Calculated properties

* insertion channel of the gas-phase SiCl2 + SnCl4 reaction leading to Sn(SiCl3)Cl3: ωB97X-D3(BJ) q_Hirshfeld(Sn) in the product 0.42 e, q_Hirshfeld(Si) in the product 0.26 e